According to r²SCAN, Ag2HfWO6 (R-3) (on the lattice of Na2HfWO6) has a lowest optical phonon at the zone centre (negative if imaginary) of 77.29 cm⁻¹, a mean electronic relative permittivity of 6.205, a long-wavelength refractive index (mean over directions) of 2.491 and a birefringence (extraordinary less ordinary index) of -0.028. According to r²SCAN, CsAcTeSe (R3m) has a lowest optical phonon at the zone centre (negative if imaginary) of 45.89 cm⁻¹, a mean electronic relative permittivity of 4.775, a long-wavelength refractive index (mean over directions) of 2.185 and a birefringence (extraordinary less ordinary index) of -0.179. At the PET-OMat-S (machine-learned potential) level, Mg2Zn3S3Te2 (R3m) (+1% uniaxial strain along [1-100]) shows a lowest optical phonon at the zone centre (negative if imaginary) of 24.34 cm⁻¹. According to GGA-PBEsol, Mo2W5 (R-3m) (on the lattice of Ta2W5) has a lowest optical phonon at the zone centre (negative if imaginary) of 134.8 cm⁻¹. At the SevenNet-0 (machine-learned potential) level, L12 Cu$_3$Pt ((001)-plane biaxial strain: -1.2%) shows a lowest optical phonon at the zone centre (negative if imaginary) of 107.6 cm⁻¹. According to HSE, Pt$_3$RuSr$_8$ (#221) has a lowest optical phonon at the zone centre (negative if imaginary) of -42.87 cm⁻¹. According to r²SCAN, Pd4Cu (I4/mmm) has a lowest optical phonon at the zone centre (negative if imaginary) of 84.16 cm⁻¹. According to GGA-PBEsol, Al$_4$Ni$_2$IrPt (#25) has a lowest optical phonon at the zone centre (negative if imaginary) of 34.62 cm⁻¹, an electron-phonon coupling constant λ of 0.304 and an electrons' mean free path at 300 K of 15.26 nm.